Computed values

ZrRh5P (P4/mmm), neutral Rh vacancy (12-fold site), 28-atom cell, from the pure elements by HSE06 (remark: doubtful: it includes the strain energy of another functional's geometry) => defect formation energy 2.45 eV
InIr$_2$Mg (P4/mmm, No. 123), H$_\text{i}^{×}$ center, 32-atom cell, from the pure elements by PBEsol => defect formation energy -0.26 eV
Ag2Cu7Al3 (Imm2), neutral Al vacancy (next to 2 Ag and 10 Cu), 36-atom cell, from the pure elements by HSE06 (remark: doubtful: it includes the strain energy of another functional's geometry) => defect formation energy 1.54 eV
CoFeLaB$_2$ (I$\bar{4}$m2, No. 119), Fe$_\text{Co}^{×}$ center, 25-atom cell, from the pure elements by HSE06 (remark: doubtful: it includes the strain energy of another functional's geometry) => defect formation energy 1.45 eV
InBi$_3$Sb$_2$Te$_9$, V$_\text{Te}^{×}$ center (site 2 of 9) in a sheet, 30-atom cell, from the pure elements by PBEsol => defect formation energy 1.40 eV
SnY$_5$Si$_2$ (I4/mcm, No. 140), V$_\text{Si}^{×}$ center, 32-atom cell, from the pure elements by r2SCAN => defect formation energy 2.87 eV
GaCuCl$_2$I$_2$ (P1, No. 1), V$_\text{Cu}^{×}$ center, 36-atom cell, from the pure elements by PET-OMat-S (machine-learned potential) => defect formation energy 0.11 eV
Sn$_2$CdPbTe$_4$ (P2/m, No. 10), V$_\text{Cd}^{×}$ center, 32-atom cell, from the pure elements by r2SCAN (remark: doubtful) => defect formation energy 1.03 eV